{"formula": "B2Ir3Nd", "sg": "P6/mmm, no. 191", "case": "-2.4% [11-20] uniaxial strain", "xc": "PBEsol", "remark": "doubtful: the cell may not be fully relaxed", "lattice constant c [Å]": 2.974, "density [g/cm³]": 15.56, "mean distance to the nearest neighbour [Å]": 2.316, "shortest distance from B to its first shell of neighbours [Å]": 2.182, "longest distance from B to its first shell of neighbours [Å]": 2.191, "mean transverse strain [%]": 0.893}
{"formula": "HfN5Zr4", "sg": "R-3m, no. 166", "xc": "PET-MAD-S 1.6 (machine-learned potential)", "bulk modulus [GPa]": 210}
{"formula": "CCo3Fe3Ga2", "sg": "P4mm, no. 99", "case": "at a pressure of 6 GPa", "xc": "PBEsol", "net moment [μB per atom]": 0.80}
{"formula": "O6Pb2TiZr", "sg": "Amm2, no. 38", "xc": "PBE", "lattice constant a [Å]": 4.014, "lattice constant b [Å]": 8.007, "density [g/cm³]": 7.471, "mean distance to the nearest neighbour [Å]": 2.034, "shortest distance from Pb to its first shell of neighbours [Å]": 2.444, "longest distance from Pb to its first shell of neighbours [Å]": 3.029}
{"formula": "AgLiNbZr", "sg": "Pmm2, no. 25", "case": "-1% (100) biaxial strain", "xc": "r2SCAN", "volume [Å³ per atom]": 17.9}
{"formula": "HfTe4V", "sg": "P2/m, no. 10", "xc": "rev-vdW-DF2", "lattice constant a [Å]": 6.552, "lattice constant b [Å]": 3.791, "lattice constant c [Å]": 6.613, "density [g/cm³]": 7.481, "mean distance to the nearest neighbour [Å]": 2.771, "β of the conventional cell [°]": 90.16}
{"formula": "α-AlCaF5", "case": "sheared by +3% between the [001] and [010] axes", "xc": "PBE", "calculated smallest direct gap [eV]": 7.135}
{"formula": "CuPt-ordered InGaSb2", "sg": "R3m", "case": "at 4 GPa", "xc": "PBEsol", "remark": "without LO-TO splitting", "top optical phonon [cm⁻¹]": 226}